Calculated properties

crystal & space group & case & method & E$_{vac}$ − E$_{F}$ [eV] \\
\hline
cubic La$_{12}$Ni$_{6}$Pb(411) slab & Im$\bar{3}$, cubic & NSP calculation & r²SCAN & 2.7 \\
orthorhombic MnGa$_{4}$(110) slab & Pnnm, orthorhombic & - & r²SCAN & 4.3 \\
cubic OsSn(100) slab & P2$_{1}$3, cubic & - & r²SCAN & 4.3 \\
Zr2Fe3Si & P63/mmc & (10-11) surface & r²SCAN & 3.4 \\
hexagonal YPd$_{2}$B(11$\bar{2}$0) slab & P6$_{2}$22, hexagonal & - & r²SCAN & 3.7 \\
monoclinic Zr$_{2}$Mo$_{2}$C$_{3}$(101) slab & C2/m, monoclinic & - & r²SCAN & 3.7 \\
tetragonal Ti$_{6}$Al$_{2}$N(101) slab & I4/mmm, tetragonal & - & r²SCAN & 4.2 \\
monoclinic Mn$_{4}$Al$_{5}$(310) slab & C2/m, monoclinic & - & r²SCAN & 4.5 \\
monoclinic Hf$_{2}$CoIn(001) slab & C2/m, monoclinic & NSP calculation & r²SCAN & 4.3 \\
Hf5ZnSb3 & P63/mcm & (10-10) surface & r²SCAN & 4.2 \\
Ti2CrRh & P4/mmm & (102) surface & r²SCAN & 4.4 \\
orthorhombic ZrNiZn$_{4}$(112) slab & Cmcm, orthorhombic & NSP calculation & r²SCAN & 4.3 \\
hexagonal Cu$_{3}$In(11$\bar{2}$0) slab & P6$_{3}$/mmc, hexagonal & - & r²SCAN & 4.3 \\
TbRh2Ge2 (001) & I4/mmm & - & r²SCAN & 2.7 \\
PrPd2Si (110) & Pnma & - & r²SCAN & 3.5 \\
Fe6Ga & R-3m & (11-20) surface & r²SCAN & 4.7 \\
cubic Co$_{3}$InC(110) slab & Pm$\bar{3}$m, cubic & - & r²SCAN & 4.3 \\
cubic Ca$_{3}$ZnO(211) slab & Pm$\bar{3}$m, cubic & - & r²SCAN & 2.8 \\
A15 Ti3Ir & Pm-3n & (110) surface & r²SCAN & 3.3 \\
L21 Co$_{2}$NbGa(331) slab & - & - & r²SCAN & 4.5 \\
rhombohedral Mn$_{4}$Co$_{3}$(10$\bar{1}$1) slab & R$\bar{3}$, rhombohedral & - & r²SCAN & 4.0 \\
Mn6Co6Ga3Ge & R-3m & (01-12) surface & r²SCAN & 3.9 \\
cubic Ti$_{6}$IrGa(321) slab & Pm$\bar{3}$, cubic & - & r²SCAN & 3.6 \\
orthorhombic Ho$_{3}$AlC$_{3}$(210) slab & Pmma, orthorhombic & - & r²SCAN & 2.9 \\
orthorhombic RbZnSn$_{3}$(110) slab & Cmcm, orthorhombic & - & r²SCAN & 3.4 \\
cubic Hf$_{2}$NbIn(331) slab & Fm$\bar{3}$m, cubic & - & r²SCAN & 4.1 \\
Li6PdZn2 & R-3m & (02-21) surface & r²SCAN & 2.9 \\
Fe3Pt4Al & P4/mmm & (112) surface & r²SCAN & 4.8 \\
trigonal Fe$_{4}$AlGe(11$\bar{2}$0) slab & P3m1, trigonal & - & r²SCAN & 4.6 \\
Ti5Sb & C2/m & (310) surface & r²SCAN & 4.0 \\
HfTi2C3 & Immm & (010) surface & r²SCAN & 4.4 \\
Cr5Ga & P-3m1 & (01-11) surface & r²SCAN & 3.8 \\